Calculated properties

According to r2SCAN ΔSCF on r2SCAN+rVV10 geometries, a surface F atom (bonded to Hf; 0.5 Å below the adsorbate-free surface's top heavy atom) beside intact adsorbed AsH3 on fluorinated monoclinic HfO2(-111), with 18.3 F per nm² (coverage 0.76 per nm²) (remark: its lab check passed, but had no case like this; the surface is metastable, as it has a lower form; a bond of the surface opens) has a binding energy Eb of the fluorine 1s level with respect to the vacuum level of the surface without adsorbates (calibrated to one measured line) of 691.17 eV.